Calculated properties

bare α-Al2O3(0001), band of the symmetric Si-C stretch of CH3 bonded to Si (mixed with the Al-O stretch of O bonded to three Al and Si; one mode per cell) at the reacting site after the step SiMe3Cl → SiMe3* + Cl*, 1.4 nm² cell
functional: r2SCAN+rVV10
remark: other bonds also changed, which the equation doesn't show; the product may have lower forms; less sure, as it couples to atoms that were held
share of the named motion in the band: 52 %

amorphous InGaZnO₄ slab bearing 6.9 OH per square nanometer of surface, band of the bend of OH bonded to Ga and W (the lower in wavenumber of 2 such; one mode per cell) at the reacting site before the step O-WF5* + H2O → O-WF4(OH)* + HF (earlier: WF6 binds at O-H and loses F as HF), simulation cell of 1.2 nm²
functional: r2SCAN+rVV10
remark: one small patch, and a learned potential made the glass
share of the named motion in the band: 70 %